Calculated properties

We ran PET-OMat-S (machine-learned potential) on a neutral vacancy on the cobalt sublattice in HfCo2Ga (P6_3/mmc) (32-atom host supercell, chemical potentials taken from the elemental phases) and found that its formation energy is 0.89 eV. When a neutral vacancy on the sulfur sublattice (site 3 of 3) in Na2Ga2GeS6 (Fdd2) (44-atom host supercell, chemical potentials taken from the elemental phases) is calculated with MACE-MPA-0+D3(BJ) (machine-learned potential), the formation energy is 1.86 eV. When a neutral aluminum antisite on the gallium site (site 2 of 2) in GaAlP2 (Pmm2) (48-atom host supercell, chemical potentials taken from the elemental phases) is calculated with r2SCAN+rVV10, the formation energy is -0.42 eV. We ran PET-OMat-S (machine-learned potential) on a neutral Se interstitial in CaLa3Se4 (Cmmm) (32-atom cell, from the pure elements) and found that its formation energy is 0.82 eV. We ran PBEsol on a neutral vacancy on the oxygen sublattice (next to 2 Ta and 1 Ti) in MgTiTa2O8 (C2) (48-atom host supercell, chemical potentials taken from the elemental phases) and found that its formation energy is 5.38 eV. When a neutral Ir vacancy in Sr2CaLaIr (P4/mmm) (30-atom cell, from the pure elements) is calculated with PBEsol, the formation energy is 0.86 eV. When a neutral vacancy on the oxygen sublattice (site 4 of 8) in quadruple perovskite BiMn7O12 (Cm) (40-atom host supercell, chemical potentials taken from the elemental phases) is calculated with PBEsol, the formation energy is 3.93 eV. When a neutral vacancy on the sulfur sublattice (next to 1 Cd and 3 Zn) in Cd2Zn3S2Te3 (R3m) (30-atom host supercell, chemical potentials taken from the elemental phases) is calculated with HSE06, the formation energy is 2.62 eV. When a neutral vacancy on the selenium sublattice in CdZn2SeTe2 (C222) (24-atom host supercell, chemical potentials taken from the elemental phases) is calculated with HSE06 (remark: doubtful: it includes the strain energy of another functional's geometry), the formation energy is 3.68 eV. When a neutral vacancy on the selenium sublattice (site 1 of 3) in a sheet of PtTa2Se6 (27-atom host supercell, chemical potentials taken from the elemental phases) is calculated with r2SCAN, the formation energy is 2.75 eV. We ran r2SCAN on a neutral Al-on-Ga antisite (4-fold site) in Ba2ZnGa3Al4 (P-4m2) (30-atom cell, from the pure elements) and found that its formation energy is 0.30 eV. We ran PBEsol on a neutral Ge-on-Sn antisite in SnSi5C4Ge2 (Pmm2) (48-atom cell, from the pure elements) and found that its formation energy is -0.73 eV. When a neutral vacancy on the palladium sublattice in Ca2PdCuAl4 (Amm2) (32-atom host supercell, chemical potentials taken from the elemental phases) is calculated with SOGGA11 (remark: doubtful: it includes the strain energy of another functional's geometry), the formation energy is 2.47 eV. When a neutral vacancy on the gallium sublattice (site 3 of 4) in Ga7As2Sb5 (I-4m2) (28-atom host supercell, chemical potentials taken from the elemental phases) is calculated with PBEsol, the formation energy is 2.45 eV. When a neutral vacancy on the cadmium sublattice (site 2 of 4) in Cd5Hg3Te8 (P-4) (32-atom host supercell, chemical potentials taken from the elemental phases) is calculated with r2SCAN+rVV10, the formation energy is 2.55 eV. When a neutral vacancy on the zirconium sublattice (site 2 of 2) in Zr4AuSnC2 (P-6m2) (32-atom host supercell, chemical potentials taken from the elemental phases) is calculated with SOGGA (remark: doubtful: it includes the strain energy of another functional's geometry), the formation energy is 4.88 eV. When a neutral Tl-on-Fr antisite in Fr2NaTlCl6 (Fm-3m) (40-atom cell, from the pure elements) is calculated with r2SCAN, the formation energy is 2.51 eV. When a neutral vacancy on the ruthenium sublattice in Ta2RuAl3 (P6_3/mmc) (36-atom host supercell, chemical potentials taken from the elemental phases) is calculated with MACE-MPA-0 (machine-learned potential), the formation energy is 2.11 eV. When a neutral vacancy on the antimony sublattice (site 2 of 5) in Sb10Se3 (R-3m) (supercell of 52 atoms, under antimony-rich conditions) is calculated with vdW-DF-cx (remark: doubtful: it includes the strain energy of another functional's geometry), the formation energy is 1.42 eV. When neutral interstitial hydrogen in antifluorite K2OsBr6 (36-atom host supercell, chemical potentials taken from the elemental phases) is calculated with PBEsol (remark: doubtful: the cell isn't fully relaxed), the formation energy is 2.13 eV. When a neutral vacancy on the indium sublattice in InAl3As2Sb2 (Cmm2) (32-atom host supercell, chemical potentials taken from the elemental phases) is calculated with SCAN+rVV10 (remark: doubtful: it includes the strain energy of another functional's geometry), the formation energy is 2.92 eV. When a neutral vacancy on the nickel sublattice in MgRuNiGa (F-43m) (32-atom host supercell, chemical potentials taken from the elemental phases) is calculated with HSE06 (remark: doubtful: it includes the strain energy of another functional's geometry), the formation energy is 1.52 eV. When a neutral fluorine interstitial in Ba2F2BrI (P4mm) (24-atom host supercell, chemical potentials taken from the elemental phases) is calculated with PBEsol, the formation energy is -1.24 eV. When a neutral Co-on-Ir antisite in IrCo3Si2 (Pmc21) (24-atom cell, from the pure elements) is calculated with PET-OMat-S (machine-learned potential), the formation energy is 0.10 eV.